Computed values

compound; case; theory; remark; Arrhenius activation energy for molecular desorption (250 °C) [eV]; log10 of the molecular desorption rate constant in s⁻¹ at 150 °C; log10 of the molecular desorption rate constant in s⁻¹ at 250 °C; log10 of the molecular desorption rate constant in s⁻¹ at 350 °C; log10 of the molecular desorption rate constant in s⁻¹ at 450 °C
methylated a-SiO₂ (SiOCH model) with 2.8 Si-CH₃ and 1.4 OH per nm²; benzotriazole adsorbed, A = 1.45 nm² per cell; transition-state theory on HSE06-D3(BJ)//r2SCAN+rVV10; "not checked against measurements; one patch of a glass that a learned potential made; the slab may have a lower form"; 0.92; 6.7; 8.8; 10.2; 11.2